Calculated properties

amorphous oxide of In and Ga in the atomic ratio 1:1, Ga atom (bonded to 4 O at 1.83 to 1.92 Å) (the higher in coupling of 2 such), melt-quench model no. 7, without defects | DFT-r2SCAN (remark: such values missed their lab check; a learned potential made the glass; the sign means little, as η is near 1) | C_Q (e²qQ/h) of ⁷¹Ga: 16.8 MHz | EFG asymmetry parameter η: 0.95
amorphous oxide of In and Ga in the atomic ratio 3:1, Ga atom (bonded to 4 O; 3.95 Å from the defect) at interstitial H (charge -1; as H on metal; nearest metals In at 1.8 Å, In at 1.9 Å, Ga at 2.8 Å, In at 3.1 Å and In at 3.4 Å) | LAK on r2SCAN geometries (remark: such values missed their lab check; a learned potential made the glass; usually not the lowest form at this charge) | C_Q (e²qQ/h) of ⁷¹Ga: 22.4 MHz
amorphous In-Ga-Zn oxide (In:Ga:Zn = 2:3:1), Ga atom (bonded to 5 O; 3.95 Å from the defect) at an O vacancy (charge 0; the missing O was bonded to 1 In, 1 Ga and 1 Zn; nearest metals In at 1.8 Å, Ga at 2.0 Å, Zn at 2.2 Å, In at 3.3 Å and In at 3.5 Å) | DFT-r2SCAN (remark: such values missed their lab check; a learned potential made the glass; includes a lasting rearrangement of the glass; the sign means little, as η is near 1) | C_Q (e²qQ/h) of ⁷¹Ga: -13.6 MHz | EFG asymmetry parameter η: 0.90
amorphous In-Ga-Zn oxide (In:Ga:Zn = 1:4:1), Ga atom (bonded to 4 O; 3.42 Å from the defect) at interstitial H (charge -1; as H on metal; nearest metals Ga at 1.6 Å, Ga at 2.1 Å, In at 3.1 Å, Ga at 3.3 Å and Ga at 3.4 Å) | LAK on r2SCAN geometries (remark: such values missed their lab check; a learned potential made the glass; usually not the lowest form at this charge; includes a lasting rearrangement of the glass; the sign means little, as η is near 1) | C_Q (e²qQ/h) of ⁷¹Ga: -19.2 MHz
amorphous indium gallium zinc oxide with an atomic ratio of In:Ga:Zn = 3:2:1, Ga atom (bonded to 5 O; 3.71 Å from the defect) at interstitial H (charge -1; as H on metal; nearest metals In at 1.8 Å, Ga at 1.9 Å, Ga at 2.3 Å, In at 2.6 Å and Ga at 3.7 Å) | LAK on r2SCAN geometries (remark: such values missed their lab check; a learned potential made the glass; usually not the lowest form at this charge; includes a lasting rearrangement of the glass) | C_Q (e²qQ/h) of ⁷¹Ga: 19.1 MHz
amorphous indium gallium zinc oxide with an atomic ratio of In:Ga:Zn = 2:1:2, Ga atom (with a share of the trapped electrons; neighbours O at 1.92, 1.94 and 2.01 Å; nearest metal Zn at 2.49 Å; 1.58 Å from the defect) at an O vacancy (charge 0; the missing O was bonded to 2 In, 1 Ga and 1 Zn; nearest metals Zn at 1.5 Å, Ga at 1.6 Å, In at 2.7 Å, In at 2.7 Å and Zn at 3.2 Å) | HSE06 on r2SCAN geometries (remark: such values missed their lab check; a learned potential made the glass) | C_Q (e²qQ/h) of ⁷¹Ga: -15.7 MHz | EFG asymmetry parameter η: 0.58
amorphous In-Ga-Zn oxide (In:Ga:Zn = 1:2:1), Ga atom (neighbours O at 1.90, 1.92, 1.99 and 2.01 Å; H at 1.63 Å; nearest metal Ga at 2.84 Å; 1.63 Å from the defect) at interstitial H (charge -1; as H on metal; nearest metals Ga at 1.6 Å, Ga at 1.8 Å, Ga at 2.8 Å, In at 3.0 Å and Ga at 3.2 Å) | LAK on r2SCAN geometries (remark: such values missed their lab check; a learned potential made the glass; usually not the lowest form at this charge) | C_Q (e²qQ/h) of ⁷¹Ga: 14.1 MHz | EFG asymmetry parameter η: 0.18
amorphous Ga2O3, Ga atom (with a share of the trapped electrons; neighbours O at 1.85, 1.88 and 1.92 Å; nearest metal Ga at 2.42 Å; 2.95 Å from the defect) at interstitial H (charge -1; as a hydroxyl; nearest metals Ga at 2.4 Å, Ga at 2.5 Å, Ga at 2.8 Å, Ga at 3.0 Å and Ga at 3.0 Å) | HSE06 on r2SCAN geometries (remark: such values missed their lab check; a learned potential made the glass; metals trap two of the electrons; includes a lasting rearrangement of the glass; the sign means little, as η is near 1) | C_Q (e²qQ/h) of ⁷¹Ga: -21.7 MHz | EFG asymmetry parameter η: 0.93
amorphous phase of InGaZnO$_4$ (3 K/ps quench), Ga atom (bonded to 4 O; 3.39 Å from the defect) at an O vacancy with one H 3.7 Å away (charge -1; as H on metal; the missing O was bonded to 1 In, 1 Ga and 2 Zn; the metals nearest to the vacant site are Ga at 1.2 Å, Ga at 1.7 Å, Ga at 2.8 Å, Zn at 3.0 Å and In at 3.3 Å) | HSE06 on r2SCAN geometries (remark: such values missed their lab check; a learned potential made the glass; it may ionize in a larger cell; metals trap two of the electrons, and in HSE06 such forms are almost never as stable as charge +1) | C_Q (e²qQ/h) of ⁷¹Ga: -11.2 MHz
amorphous oxide of In and Ga in the atomic ratio 2:1, Ga atom (bonded to 5 O at 1.88 to 2.02 Å), melt-quench model no. 6, without defects | HSE06 on r2SCAN geometries (remark: such values missed their lab check; a learned potential made the glass) | C_Q (e²qQ/h) of ⁷¹Ga: 8.7 MHz
amorphous oxide of In and Ga in the atomic ratio 1:5, Ga atom (bonded to 3 O and 1 H; to 4 O without the defect; 1.52 Å from the defect) at an O vacancy holding one H (charge +1; as H on metal; the missing O was bonded to 3 Ga; nearest metals Ga at 1.5 Å, Ga at 1.9 Å, Ga at 3.4 Å, Ga at 3.6 Å and Ga at 3.6 Å) | HSE06 on r2SCAN geometries (remark: such values missed their lab check; a learned potential made the glass; includes a lasting rearrangement of the glass) | C_Q (e²qQ/h) of ⁷¹Ga: -34.5 MHz
amorphous Ga-Zn oxide (Ga:Zn = 1:1), Ga atom (bonded to 4 O at 1.79 to 1.88 Å), defect-free, quenched sample 4 | HSE06 on r2SCAN geometries (remark: such values missed their lab check; a learned potential made the glass) | C_Q (e²qQ/h) of ⁷¹Ga: 15.5 MHz